Simulation summary

formula & symmetry & case & method & remark & result \\
\hline
monoclinic HfO2 & P21/c & Ba on Hf's site next to W on Hf's site, in its lowest form at each charge & DD-r2SCAN & the supercell may bias an open shell's anisotropy; not checked against measurements & sensitivity of the defect formation energy to biaxial tensile strain in the (001) plane, charge state -1, electron chemical potential at the VBM -278 meV/%; formation energy change per unit tensile strain under [100] uniaxial stress, q = -1, EF at the valence band maximum -155 meV/% \\
corundum (Al2O3) & - & oxygen vacancy defect next to a hafnium-on-aluminum substitution, minimum-energy configuration at every charge state & DD-r2SCAN & the supercell may bias an open shell's anisotropy; not checked against measurements & dE_f/dε for biaxial strain in the (001) plane, tension positive, q = 0 -216 meV/%; strain sensitivity of the defect formation energy under [100] uniaxial tensile stress, signed minimum over orientations (q = 0) -96 meV/%; strain derivative of the defect formation energy for uniaxial stress along [100] (tensile strain positive), charge state 0, maximum over defect orientations -37 meV/% \\
β-Ga2O3 & C2/m & Hf on Ga's site next to interstitial O, in its lowest form at each charge & r2SCAN meta-GGA & the pair may not be bound; the supercell may bias an open shell's anisotropy; not checked against measurements & sensitivity of the defect formation energy to biaxial tensile strain in the (001) plane, charge state +2, electron chemical potential at the VBM -236 meV/%; formation energy change per unit tensile strain under [100] uniaxial stress, q = +2, EF at the valence band maximum -15 meV/% \\
m-ZrO2 & - & oxygen vacancy defect next to a lanthanum-on-zirconium substitution, minimum-energy configuration at every charge state & HSE06 hybrid DFT & the supercell may bias an open shell's anisotropy; not checked against measurements & dE_f/dε for biaxial strain in the (001) plane, tension positive, q = 0 -135 meV/%; ∂E_form/∂ε for [100] uniaxial loading with free lateral relaxation, tensile strain positive, charge 0 -39 meV/% \\